First-principles data

With ωB97M-V without VV10//ωB97X-D3(BJ), we obtain for gaseous TaCl4(OH) (name: tetrachloro(hydroxo)tantalum) (remark: not checked against measurements) an orientationally averaged static electronic polarizability of 15.7 Å³. Calculations on AlH3F/RuAl(100) (Al-terminated) with rev-vdW-DF2 yield an adsorbate net charge from Bader charge analysis of -1.22 e, a work function change upon adsorption at one adsorbate per 1.07 nm² of 0.40 eV and a maximum harmonic vibrational wavenumber of the adsorbate of 1331 cm-1. With PBE0-D3(BJ)//ωB97X-D3(BJ), we obtain for the gas-phase dissociative ionization e⁻ + AlHBr → AlH⁺ + Br + 2 e⁻ (remark: not checked against measurements) a thermochemical reaction threshold ΔE(0 K) of 11.25 eV. Calculations on the vacancy-vacancy pair (v_Al–v_O) in theta-Al2O3 (charge -2, spin 1/2, on the Al site with 4 O at a mean 1.77 Å and the O site with 3 Al at a mean 1.83 Å, about Cs symmetry, nucleus: Al with 5 O at 1.85 to 1.99 Å, with the most spin, mean of 2 alike) with PBEsol on HSE06 geometries yield a ²⁷Al quadrupolar coupling constant of 6.15 MHz and a local spin population from Voronoi analysis of 0.284 electrons. With HSE06 on r²SCAN geometries, we obtain for a Zn atom (neighbours O at 1.96, 1.97, 2.06 and 2.31 Å; H at 1.73 Å; nearest metal Zn at 2.67 Å; 1.73 Å from the defect) at interstitial H (charge 0; as H on metal; nearest metals Zn at 1.7 Å, Zn at 1.7 Å, Zn at 2.6 Å, Zn at 2.8 Å and Zn at 2.9 Å) in amorphous oxide of In and Zn in the atomic ratio 1:5 (remark: a learned potential made the glass; this form is never the stable one in HSE06) a s-like net spin within the atom's PAW radius of -0.007 electrons, a np↑ − np↓ within the atomic PAW sphere of 0.013 electrons and a d spin density integrated over the atom's PAW sphere of 0.043 electrons. With r2SCAN, we obtain for an O atom (bonded to 1 In, 2 Ga and 1 Zn; 2.38 Å from the defect) at an O vacancy holding one H (charge -1; as H on metal; the missing O was bonded to 2 In and 2 Ga; nearest metals Ga at 2.0 Å, In at 2.1 Å, In at 2.2 Å, Ga at 2.2 Å and In at 3.5 Å) in amorphous oxide with a metal composition of In:Ga:Zn = 3:2:1 (remark: not checked against measurements; a learned potential made the glass; metals trap two of the electrons, and in HSE06 such forms are almost never as stable as charge +1; without the cell's charged background, about 0.2 eV higher per unit of positive charge; with the core hole its sign may differ) an O 1s BE shift (initial state only) vs. mean O BE of the defect-free film of -0.18 eV and an initial-state oxygen 1s core-electron binding energy minus that of the same atom without the defect of -0.33 eV. With RPBE//rev-vdW-DF2, we obtain for the NH* + O* → OH* + N* step on the Al/Ir-terminated (110) facet of IrAl a barrier height from the separately adsorbed reactants of 1.57 eV. With transition-state theory on optB88-vdW//r²SCAN+rVV10, we obtain for the reaction [C4H8S]H* + RuO4 → [C4H8S]ORuO2(OH)* at a full inhibitor layer of butanethiol (bound by BuSH → C4H9S* + ½ H2; 5.7 per nm²) on Ru(0001) (clean surface) (1.57 nm² supercell, gas pressure 10 Pa) (remark: not checked against measurements; each molecule is taken to wait as the bound ion; with estimated vibrations) a log10 of the rate constant of the reverse reaction in s⁻¹ at 250 °C of -3.9 and a log10 of the fraction of impinging molecules that react at 250 °C of -5.9.